| Crystal | Symmetry | System | Functional | Formation energy [eV/atom] |
|---|---|---|---|---|
| KPtTaTe<sub>3</sub> | P2<sub>1</sub>/m | - | r2SCAN | -0.7 |
| YFe<sub>2</sub>S<sub>4</sub> | P-1 | - | r2SCAN | -1.1 |
| CsHgSbTe<sub>3</sub> | P2<sub>1</sub>/m | - | r²SCAN+rVV10 | -0.5 |
| Co<sub>2</sub>PdPt<sub>4</sub>Cu | P4mm | - | r2SCAN | -0.1 |
| vanadium(V) oxyfluoride (VOF<sub>3</sub>) | I-4 | - | r²SCAN+rVV10 | -2.9 |
| Np<sub>2</sub>F<sub>9</sub> | P422 | - | r2SCAN | -3.7 |
| rubidium tetrafluoroaluminate (RbAlF<sub>4</sub>) | P-62m | - | r2SCAN | -3.6 |
| La<sub>6</sub>Sn<sub>3</sub>Br<sub>2</sub>Cl<sub>4</sub> | P3m1 | - | r²SCAN+rVV10 | -1.9 |
| Li<sub>3</sub>B<sub>2</sub>O<sub>4</sub>F | Amm2 | - | r2SCAN | -2.6 |
| RbGd<sub>2</sub>F<sub>7</sub> | C2/m | - | PBE | -3.8 |
| Li3EuBe2Ge2 | R-3m | - | r²SCAN+rVV10 | -0.3 |
| KLaHf2O6 | I-42m | - | r2SCAN | -3.5 |
| ordered Ba<sub>0.5</sub>Sr<sub>0.5</sub>O<sub>2</sub> | I-42d | - | r2SCAN | -2.0 |
| GaCr<sub>4</sub>Se<sub>8</sub> | F-43m | - | r2SCAN | -0.8 |
| V2IrN | P-6m2 | - | r2SCAN | -0.8 |
| KHf<sub>2</sub>Se<sub>6</sub> | Immm | - | r2SCAN | -1.3 |
| MgZn2-type ScTc<sub>2</sub> | - | - | r2SCAN | -0.3 |
| Ba<sub>4</sub>Co<sub>2</sub>Ti<sub>2</sub>O<sub>11</sub> | I4/mmm | - | r2SCAN | -2.7 |
| BiIrSe3 | Pnma | - | r²SCAN+D4 | -0.4 |
| Bi<sub>2</sub>NiTiO<sub>6</sub> | Pc | - | r2SCAN | -1.9 |
| Hg<sub>3</sub>O(SO<sub>4</sub>) | Cm | non-spin-polarized | r2SCAN | -0.8 |
| Cs<sub>2</sub>CdO<sub>2</sub> | Pbcn | - | r2SCAN | -1.2 |
| arsenic sulfoiodide (AsSI) | C2/m | - | r²SCAN+rVV10 | -0.2 |
| VOF | Pna21 | - | r2SCAN | -2.9 |